CH3CH2I adsorbed on Mo(110) precovered with 2.3 acac per nm², 1.75 nm² cell, acac: acetylacetonate by RPBE//rev-vdW-DF2 (remark: the same calculation in rev-vdW-DF2 missed its lab check on clean surfaces; the layer has a lower arrangement that the search missed; the clean surface's cell may differ in width) → adsorption energy difference from the bare surface (positive if weaker) 0.91 eV
Si₃H₈ on Ni/Si-terminated NiSi(111) with preadsorbed acac (1.9 nm⁻²), 1.54 nm² cell, acac: acetylacetonate by r²SCAN+rVV10//rev-vdW-DF2 (remark: the same calculation in rev-vdW-DF2 missed its lab check on clean surfaces; an adsorbed state may be short-lived; the clean surface's cell may differ in width) → adsorption energy difference from the bare surface (positive if weaker) 0.09 eV
CH₃OH adsorbed on the (211) face of iridium with an existing adlayer of 1.6 acac/nm², 1.82 nm² cell, acac: acetylacetonate by r²SCAN+rVV10//rev-vdW-DF2 (remark: the same calculation in rev-vdW-DF2 missed its lab check on clean surfaces; the layer has a lower arrangement that the search missed; the search may have missed a lower arrangement of the layer; the clean surface's cell may differ in width) → adsorption energy difference from the bare surface (positive if weaker) -0.18 eV
NH2NH adsorbed on Ru(0001) precovered with 3.1 Me-amd per nm², 1.59 nm² cell, Me-amd: N,N'-dimethylacetamidinate by rev-vdW-DF2 (remark: this method missed its lab check on clean surfaces; the clean surface's cell may differ in width) → adsorption energy difference from the bare surface (positive if weaker) 0.90 eV
Si₃H₈/CoSi(100) adsorption system (Co/Si-terminated, 3.4 CO/nm² preadsorbed), periodic surface cell of 1.17 square nanometres by RPBE//rev-vdW-DF2 (remark: the same calculation in rev-vdW-DF2 missed its lab check on clean surfaces; it may split as it lands; an adsorbate has partly split; an adsorbed state may be short-lived) → adsorption energy difference from the bare surface (positive if weaker) 1.16 eV
SiH₃SiHSiH₃ on Si-terminated CoSi₂(111) with 1.8 preadsorbed PF₃ per nm², periodic surface cell of 1.12 square nanometres by r²SCAN+rVV10//rev-vdW-DF2 (remark: the same calculation in rev-vdW-DF2 missed its lab check on clean surfaces; an adsorbed state may be short-lived; a bond is so stretched that an adsorbate may be little more than its pieces) → adsorption energy difference from the bare surface (positive if weaker) 0.68 eV
TiI₄* on Si-terminated C54-TiSi₂(111) precovered by I* at 5.9 nm⁻², periodic surface cell of 1.36 square nanometres by rev-vdW-DF2 (remark: this method missed its lab check on clean surfaces; an adsorbed state may be short-lived; the layer has a lower arrangement that the search missed; it binds differently on the clean surface) → adsorption energy difference from the bare surface (positive if weaker) 0.88 eV
Al(CH₃)₂ adsorbate on an Al₃Sc(111) slab with Al/Sc termination and 3.0 preadsorbed C5H5 per nm², periodic surface cell of 2.03 square nanometres by optB88-vdW//rev-vdW-DF2 (remark: the same calculation in rev-vdW-DF2 missed its lab check on clean surfaces; the surface itself rearranges; may include a further rebuilding of the surface; the clean surface's cell may differ in width) → adsorption energy difference from the bare surface (positive if weaker) 0.22 eV